Computed values

Calculations on LuScOsAu [P4/nmm] with DFT (r2SCAN) yield a magnetization M of 0.00 μ_B/atom. Calculations on PaMnCoSi2 [P4/nmm] with DFT (r2SCAN) yield a magnetization M of 0.60 μ_B/atom.